{"formula": "hcp indium metal", "xc": "RPA@r2SCAN", "remark": "doubtful: it includes the strain energy of another functional's geometry", "energy relative to the I4/mmm phase [meV per atom]": 12.83}